HSE03 predicts that NbV₂S₂Se₄ (space group #156) (ferromagnetic order) (remark: doubtful) has a magnetization M of 0.28 Bohr magnetons per atom. DFT-LDA gives CoNi₂Sb₈ (space group #2) an average volume per atom of 21.5 Å³/atom.